Within DFT-PBEsol, the (201) surface of PdAsSe (P213) is found to have an E_vac − E_F of 5.05 eV.

the Zr2Fe2Ni5 (001) surface (C2/m, no. 12) was studied in DFT-r2SCAN, where its E_vac − E_F equals 4.62 eV.

the Ca3Au2Bi (11-20) surface (P-3m1, no. 164) was studied in r2SCAN+rVV10, where its E_vac − E_F equals 3.18 eV.

Within r2SCAN+D4, the (01-18) surface of Ac2Ge2Te (R-3m) is found to have an E_vac − E_F of 3.28 eV.

The (30-31) surface of BaSn3 (P63/mmc) was studied in DFT-r2SCAN, where its E_vac − E_F equals 3.07 eV.

Within DFT-r2SCAN, the Fe4Al3Si (103) surface (P4/mmm, no. 123) is found to have an E_vac − E_F of 4.52 eV.

Within DFT-r2SCAN, the SmMg2Ga4 (015) surface (Immm, no. 71) is found to have an E_vac − E_F of 3.92 eV.

the In4C3 (0001) surface (R-3m, no. 166) was studied in DFT-r2SCAN, where its E_vac − E_F equals 3.08 eV.

Within DFT-r2SCAN, the GdV6Sn6 (0001) surface (P6/mmm, no. 191) is found to have an E_vac − E_F of 4.75 eV.

Within DFT-r2SCAN, the Fe2Pd5 (51-1) surface (C2/c, no. 15) is found to have an E_vac − E_F of 4.71 eV.

Within DFT-PBEsol, the Ca3LaGe2 (010) surface (Pmc2_1, no. 26) is found to have an E_vac − E_F of 2.98 eV.

Within DFT-r2SCAN, the (110) surface of VIrBe4 (F-43m) is found to have an E_vac − E_F of 4.80 eV.